compound, space group, method, result
Fe2GeMn, P4/mmm, DFT-PBEsol, unit-cell edge length a 3.582 Å; cell length c 3.611 Å; theoretical density 8.572 g/cm^3; ⟨dNN⟩ 2.533 Å; mean nearest-neighbour (NN) distance of germanium for a coordination number of 12 2.540 Å
AuBa4Pt2Zn, P-6m2, DFT-r2SCAN, unit-cell edge length a 4.667 Å; cell length c 16.76 Å; theoretical density 6.314 g/cm^3; ⟨dNN⟩ 3.025 Å; mean nearest-neighbour (NN) distance of barium for a coordination number of 6 3.357 Å